{"compound": "the aqueous cleavage of the Si-C bond of Si(OH)3-CH3 (a cluster model of a low-k organosilicate) by water", "system": "6 further explicit waters, in pure water, dissociative path", "method": "PBE0-D3(BJ)/SMD//B3LYP-D4", "remark": "this method missed its lab check", "Gibbs free energy of association of the separated reactants into the reactant complex at 25 °C [kJ mol⁻¹]": 3.4, "Gibbs energy of the first transition state relative to the separated reactants (Si-C breaks and 3 H transfers, 25 °C) [kJ/mol]": 181.3, "G_rel of the intermediate (bond cleaved without replacement, T = 25 °C, isolated reactants as zero) [kJ mol⁻¹]": 110.3, "relative Gibbs energy of the post-reaction complex (25 °C, separated reactants as zero) [kJ mol⁻¹]": -74.3}
{"compound": "the gas-phase ion-pair formation e⁻ + Nb(O)Et3 → Nb(O)Et2⁺ + C2H5⁻ + e⁻", "method": "B2GP-PLYP-D3(BJ)//ωB97X-D3(BJ)", "remark": "not checked against measurements", "thermodynamic threshold (T = 0 K) [eV]": 9.40}
{"compound": "the gas-phase oxidative addition Rh(C2H4)2(acac) + GeH4 → RhH(C2H4)2(GeH3)(acac)", "system": "acac: acetylacetonate", "method": "transition-state theory with Eckart tunneling on PW6B95-D3(BJ)//ωB97X-D3(BJ)", "remark": "the same calculation in ωB97M-V missed its lab check on rates; may be far slower at low pressure", "log₁₀ of the rate coefficient in cm³ molecule⁻¹ s⁻¹ at 100 °C in the high-pressure limit": -19.6, "log₁₀ of the rate coefficient in cm³ molecule⁻¹ s⁻¹ at 200 °C in the high-pressure limit": -18.3, "log₁₀ of the rate coefficient in cm³ molecule⁻¹ s⁻¹ at 300 °C in the high-pressure limit": -17.5, "log₁₀ of the rate coefficient in cm³ molecule⁻¹ s⁻¹ at 400 °C in the high-pressure limit": -16.9}
{"compound": "amorphous Ga-Zn oxide (Ga:Zn = 1:1)", "system": "Ga atom (bonded to 4 O; 3.85 Å from the defect) (the lower in coupling of 2 such) at an O vacancy holding two H (charge +2; as one H on metal and a hydroxyl; the missing O was bonded to 2 Ga and 1 Zn; nearest metals Zn at 1.7 Å, Ga at 1.8 Å, Ga at 3.0 Å, Ga at 3.1 Å and Ga at 3.6 Å)", "method": "LAK on r²SCAN geometries", "remark": "such values missed their lab check; a learned potential made the glass; includes a lasting rearrangement of the glass; the sign means little, as η is near 1", "gallium-71 quadrupolar coupling C_Q [MHz]": 8.3}
{"compound": "the reaction Co(tmeda)(C2H5)Cl* → Co(tmeda)Cl* + C2H5* on Co(0001)", "system": "tmeda: tetramethylethylenediamine", "method": "harmonic transition-state theory on RPBE//rev-vdW-DF2", "remark": "a pose with a barely broken bond is lower; the path may rise further; the barrier may be far too high, as the path may not begin at the reactant's lowest pose; only an estimate, as no saddle converged", "log10 of the reverse reaction rate per site in s⁻¹ at unit coverages and 300 °C": -5.6}
{"compound": "trimethylsilylated α-cristobalite SiO2(101) (2.4 OSiMe3/nm², 2.4 OH/nm²)", "system": "N atom (in a molecule with no bond to the surface; bonded to 2 C and Hf; one of 4 alike) of intact adsorbed Hf(NEt2)4, adsorption density 0.61 nm⁻²", "method": "r²SCAN+rVV10", "remark": "one of several forms of this termination", "bond distance R(N–C) [angstrom]": 1.46, "bond distance R(N–Hf) [angstrom]": 2.04, "height above the topmost non-hydrogen atom of the adsorbate-free surface [angstrom]": 1.2}
{"compound": "the reaction Ru(CH2CHCH2)2(cod)* → Ru(cyclo[CCH2CH2CHCHCH2CH2CH])(CH2CHCH2)2* + H* on Ru(0001) precovered with 7.5 NH per nm²", "system": "1.59 nm² cell, cod: 1,5-cyclooctadiene", "method": "harmonic transition-state theory on r²SCAN+rVV10//rev-vdW-DF2", "remark": "the same calculation in rev-vdW-DF2 missed its lab check on clean surfaces' barriers; the layer has a lower arrangement that the search missed; may be too fast, as any rise to the separated fragments isn't counted", "log₁₀ of the forward rate constant kf (s⁻¹) at 200 °C": 2.2, "log₁₀ of the forward rate constant kf (s⁻¹) at 300 °C": 4.1, "log₁₀ of the forward rate constant kf (s⁻¹) at 400 °C": 5.4, "log10 of the reactive sticking probability at 300 °C, assuming no blocking by the layer": -4.1}
{"compound": "clean Si(111) 2×2, adatom/rest-atom reconstructed", "system": "surface Si atom (bonded to 3 Si, and to Si of the adsorbate; 1.0 Å below the adsorbate-free surface's top heavy atom) beside reacted SiMe3Cl (split into C3H9Si (on Si) and Cl (on Si)), adsorption density 0.65 nm⁻²", "method": "HSE06 ΔSCF on r²SCAN+rVV10 geometries", "remark": "its lab check passed, but had no case like this; the real surface's full reconstruction is left out; other products may be lower", "Si 2p3/2 BE (vs. E_vac of the adsorbate-free surface, one-point calibration to experiment) [eV]": 103.98, "XPS chemical shift of Si 2p3/2 from the substrate component [eV]": -0.12}
{"compound": "rutile GeO2", "system": "Sb interstitial, in the lowest-energy configuration along its migration path", "method": "HSE06", "remark": "a rival form or path lies close; not checked against measurements", "min eig(Pij), elastic dipole tensor, q = +3, EF − E_VBM = 0 (positive for expansion) [eV]": 41.6, "middle eigenvalue of the elastic dipole tensor, charge state +3, EF at the valence band maximum (positive for lattice expansion) [eV]": 52.0, "largest elastic dipole eigenvalue at charge +3, Fermi energy at the valence-band maximum (positive if the lattice expands) [eV]": 55.6}
{"compound": "bixbyite In2O3", "space_group": "Ia-3", "system": "Ga on In's site next to N on O's site, charge 0, spin 1/2, on the In site with 6 O at a mean 2.19 Å, about C1 symmetry, nucleus: Ga with 4 O at 1.97 to 2.25 Å and 1 N at 2.00 Å, part of the defect, 2.0 Å from the atom with the most spin", "method": "DD-PBE0 on HSE06 geometries", "remark": "the isotropic part lacks core polarization", "isotropic hyperfine parameter a(⁶⁹Ga) [MHz]": -119, "⁶⁹Ga anisotropic hyperfine parameter b (A∥ = a + 2b) [MHz]": -1.22}
{"compound": "amorphous InGaO_x (In/Ga = 1/5)", "system": "Ga atom (bonded to 4 O; 3.58 Å from the defect) at an O vacancy holding two H (charge 0; as two H on metals; the missing O was bonded to 1 In and 2 Ga; nearest metals Ga at 1.6 Å, Ga at 2.1 Å, In at 2.4 Å, Ga at 3.2 Å and Ga at 3.6 Å)", "method": "LAK on r²SCAN geometries", "remark": "such values missed their lab check; a learned potential made the glass", "gallium-71 quadrupolar coupling C_Q [MHz]": 21.7}
{"compound": "layered hexagonal (held flat) Zn0.67Mg0.33O with Ce on 2.08% of the cation sites and compensating vacancies on 2.08% of the cation sites", "system": "stress-free, one quasi-random Zn30Mg16CeO48 cell", "method": "r²SCAN+rVV10", "remark": "not checked against measurements", "a-axis lattice constant [angstrom]": 3.443, "lattice parameter c [angstrom]": 4.336}
{"compound": "cleavage of SiH2(SiH3)-H at the Si-H bond by OH⁻ in the presence of N(CH3)4⁺ in aqueous solution, as a model of silicon", "system": "3 extra explicit H2O, [preassociated etchant] = 1 M, associative mechanism", "method": "ωB97M-V/SMD//B3LYP-D4", "remark": "this method missed its lab check", "gas-phase ΔEel part of the activation Gibbs energy at 25 °C [kJ mol⁻¹]": -21.6, "continuum solvation component of the Gibbs free energy barrier at 25 °C [kJ mol⁻¹]": 40.1, "contribution of the zero-point energy change to the free energy of activation at 25 °C [kJ mol⁻¹]": -3.4, "ΔH‡_thermal (25 °C, excl. ZPE) [kJ mol⁻¹]": 0.3, "entropic contribution (−TΔS‡) to the Gibbs free energy of activation at 25 °C [kJ mol⁻¹]": 48.7}
{"compound": "Ni/Si-terminated NiSi(010) with one Ni atom 1.6 Å below the surface replaced by Ga", "system": "lattice parameters b < a < c", "method": "RPBE on rescaled rev-vdW-DF2 geometries", "remark": "the same calculation in rev-vdW-DF2 missed its lab check on pure metals; metastable, as a structure with a displaced host atom lies lower", "energy to replace one nickel atom with gallium, referred to gaseous GaH3 less 3/2 H2 and to ferromagnetic solid nickel [eV]": 0.75, "segregation energy E_seg with respect to the same type of site at a depth of 5.0 Å (negative if this site is favoured) [eV]": -0.47}
{"compound": "β-Si3N4(0001) with 6.0 NH2/nm² and 6.0 NH/nm²", "system": "band of the bend of NH bonded to Mo and N (mixed with the motion of the slab's own bonds; the lower in wavenumber of 2 such; 2 modes per cell) at the reacting site after the step N-MoF5* + N2H4 → N-MoF4(NHNH2)* + HF (earlier: MoF6 binds at N-H and loses F as HF; one surface proton had also moved), 1.5 nm² per periodic cell", "method": "PBEsol", "remark": "not checked against measurements; the product may have lower forms; less sure, as it couples to atoms that were held", "infrared band strength per cell for out-of-plane polarisation [km/mol]": 4.7}
{"compound": "Ag solute at the Σ5(210)[001] STGB in bcc W", "system": "one segregated atom for every 0.90 nm² of boundary", "method": "PBEsol", "remark": "only its sign in r2SCAN was checked against measurements", "Rice-Wang change in work of separation per solute atom, solute at its most stable site on either fracture surface (negative if embrittling) [eV]": -2.00}
{"compound": "amorphous GaZnO_x (Ga/Zn = 5/1)", "system": "Zn atom (bonded to 4 O; 3.07 Å from the defect) at interstitial H (charge +1; as a hydroxyl; nearest metals Ga at 2.3 Å, Zn at 2.3 Å, Ga at 2.6 Å, Ga at 2.7 Å and Ga at 2.8 Å)", "method": "HSE06 on r²SCAN geometries", "remark": "such values missed their lab check; a learned potential made the glass; includes a lasting rearrangement of the glass", "⁶⁷Zn C_Q [MHz]": 20.7}
{"compound": "the reaction Al(CH3O)(CH3)2* → Al(CH3)2* + CH3O* on Al-terminated D023-ZrAl3(110)", "method": "optB88-vdW//rev-vdW-DF2", "remark": "this method puts whole depositions too far uphill", "reaction energy with each species adsorbed separately [eV]": 0.22}
{"compound": "H at an interstitial site of a-InGaSnZnO (In:Ga:Sn:Zn = 2:1:1:2)", "method": "DD-PBE0", "remark": "a learned potential made the glass; not checked against measurements", "SD over samples of ε(+1/-1) (most stable site for each charge, hydride only at q = -1) [eV]": 0.19}
{"compound": "AlI3(ads) → AlI2(ads) + I(ads) on Al/Cu-terminated θ-CuAl2(101)", "method": "rev-vdW-DF2", "Al–I distance in the transition state, breaking bond [angstrom]": 3.05, "ν_imag of the transition state (magnitude, slab frozen) [cm⁻¹]": 16, "net atomic Bader charges summed over the adsorbate in the transition state [e]": -0.25, "ZPE difference between transition state and initial state [eV]": 0.00}
{"compound": "the reaction Al(Me-amd)(C2H5)* → Al(Me-amd)* + C2H5* on Al-terminated Ni2Al3(10-11)", "system": "Me-amd: N,N'-dimethylacetamidinate", "method": "optB88-vdW//rev-vdW-DF2", "remark": "this method puts whole depositions too far uphill", "reaction energy with each species adsorbed separately [eV]": 0.19}
{"compound": "amorphous phase of In-Ga-Zn-O with 2:1:2 cation stoichiometry", "system": "O atom (bonded to 2 In and 2 Ga; 3.90 Å from the defect) at an O vacancy holding two H (charge +2; as one H on metal and a hydroxyl; the missing O was bonded to 2 In and 1 Zn; nearest metals In at 1.8 Å, Zn at 2.5 Å, Zn at 2.7 Å, In at 2.8 Å and Zn at 3.2 Å)", "method": "LAK on r²SCAN geometries", "remark": "such values missed their lab check; a learned potential made the glass; the structure isn't a minimum in HSE06; includes a lasting rearrangement of the glass; the sign means little, as η is near 1", "¹⁷O quadrupolar coupling constant C_Q [MHz]": 1.49}
{"compound": "hexagonal La2O3", "space_group": "P-3m1", "system": "F on O's site next to Si on La's site, charge +1, spin 1/2, on the O site with 6 La at a mean 2.73 Å, about C1 symmetry, nucleus: La with 6 O at 2.33 to 2.83 Å and 1 F at 2.73 Å, with the most spin", "method": "PBEsol on HSE06 geometries", "remark": "this charge is never the stable one; the cell is far too small for this state", "spin-up minus spin-down electron count in the atom's Voronoi cell [electrons]": 0.138}
{"compound": "short-circuited Cu(111)/wurtzite Al0.86B0.14N(0001)/Cu(111) capacitor", "system": "8 cation layers, cation-ordered alloy with the minority species in zigzag chains, face-centered cubic Cu strained into lattice match with the film, sharp-interface monodomain model, layers indexed from the interface at the tail of P", "method": "r²SCAN+rVV10", "remark": "not checked against measurements; the electrode is strained by up to 6.1%", "DOS at the Fermi level in cation layer 1 [per eV per cation]": 0.0035, "DOS at the Fermi level in cation layer 2 [per eV per cation]": 0.00094, "DOS at the Fermi level in cation layer 3 [per eV per cation]": 9.6e-05, "DOS at the Fermi level in cation layer 4 [per eV per cation]": 1.6e-05, "DOS at the Fermi level in cation layer 5 [per eV per cation]": 6.5e-05, "DOS at the Fermi level in cation layer 6 [per eV per cation]": 0.00048}
{"compound": "4H-SiC", "space_group": "P63mc", "system": "Mg on Si's site next to Mg on Si's site, 4H polytype, charge -1, spin 3/2, on the hexagonal site of Si and the quasi-cubic site of Si, about C1 symmetry, nucleus: Mg with 4 C at 2.05 to 2.17 Å, part of the defect, 2.07 Å from the atom with the most spin", "method": "DD-PBE0 on HSE06 geometries", "remark": "the sign means little, as η is near 1", "²⁵Mg quadrupolar coupling constant CQ [MHz]": 12.0}
{"compound": "Al3Sc", "space_group": "Pm-3m", "system": "Bi migration by the vacancy mechanism, on Al's site, paired with a vacancy of Al", "method": "PBEsol on r²SCAN geometries", "remark": "not checked against measurements", "vacancy–solute binding energy, positive for attraction [eV]": 0.57}
{"compound": "reaction MoO2(acac)2* + O* → MoO2(acac)* + CH3C(O)2CHC(CH3)O* on Mo(111)", "system": "acac: acetylacetonate", "method": "RPBE//rev-vdW-DF2", "remark": "the saddle is only one stage's, and another may be higher; the barrier may be too low, as DFT didn't follow the whole path; DFT didn't follow the whole path", "ETS − EIS, with the reactants adsorbed separately as the initial state [eV]": 1.14}
{"compound": "TiN(111), with a full layer of NH in the places of the next N", "system": "Al atom (bonded to O and 2 C, and to N of the surface) of intact adsorbed AlMe2(OiPr), coverage 1.08 per nm²", "method": "r²SCAN+rVV10", "remark": "an idealized termination", "bond distance R(Al–O) [angstrom]": 1.77, "minimum Al–C bond length [angstrom]": 1.99, "length of the longest aluminum–carbon bond [angstrom]": 2.00, "Al–N bond length to the surface [angstrom]": 1.98, "height above the topmost non-hydrogen atom of the adsorbate-free surface [angstrom]": 2.1}
{"compound": "6-atom manganese nucleus on the clean NiAl(110) surface", "system": "lowest-energy structure found, unreacted with the surface", "method": "r²SCAN+rVV10", "remark": "this method missed its lab check", "energy per atom to break the cluster up completely into isolated adatoms on the surface [eV]": 0.16, "energy required to detach a single atom from the cluster onto the bare surface as an isolated adatom [eV]": 0.24, "per-atom atomisation energy of the adsorbed cluster into gas-phase atoms, leaving the clean slab [eV]": 3.08, "ΔE of fission into supported clusters of size 4 and 2 [eV]": 0.64, "ΔE of fission into supported clusters of size 3 and 3 [eV]": 0.64}
{"compound": "2H-AlN", "system": "Ir incorporated on the Al sublattice, net spin moment: 0 μB for charge +2, 1 μB for charge +1", "method": "HSE06 + one-dimensional multiphonon theory", "remark": "other routes probably dominate; such values missed their lab check badly, and real capture can be far faster", "σp (direct multiphonon, 300 K, q = +1) [cm²]": 2e-23, "σp (direct multiphonon, 150 K, q = +1) [cm²]": 1.6e-24, "σp (direct multiphonon, 450 K, q = +1) [cm²]": 9.4e-23, "hole trapping coefficient at 300 K via direct multiphonon emission, trap charge state +1 prior to capture [cm³/s]": 1.9e-16, "thermal activation energy of σp near 300 K, hole capture by the defect in charge state +1 [eV]": 0.10}
{"compound": "zinc-blende AlP", "space_group": "F-43m", "system": "Sn incorporated on the P sublattice, q = +1, 2 unpaired spins, without phonon-carrier scattering", "method": "r²SCAN + T-matrix and Boltzmann transport", "remark": "this method missed its lab check on dopants that give free carriers; the defect's scattering is probably a little low; leaves out scattering by the defect's spin or reorientation; rough, as its electronic state depends on the k-points", "300 K lattice thermal conductivity at a defect density of 1E17 cm-3 [W/m·K]": 104, "lattice thermal conductivity at 300 K for a defect concentration of 1 × 10¹⁸ cm⁻³ [W/m·K]": 95.3, "lattice thermal conductivity at 300 K for a defect concentration of 1 × 10¹⁹ cm⁻³ [W/m·K]": 68.2, "lattice thermal conductivity (LTC) with 1 × 10^20 defects/cm^3 at T = 300 K [W/m·K]": 28.4, "phononic thermal conductivity at 300 K with 1 × 10²¹ defects per cubic centimetre [W/m·K]": 7.76}
{"compound": "Ge(001)-2x1:Cl", "system": "neutral Bi atom on Ge's site, in-plane supercell area 1.28 nm²", "method": "RPBE//r²SCAN+rVV10", "remark": "r2SCAN+rVV10 missed its lab check; includes a rearrangement of the surface; other bonds change too; the dopant has lost some of that site's bonds", "surface-layer segregation energy, referenced to the ninth layer, negative if favourable [eV]": -0.61}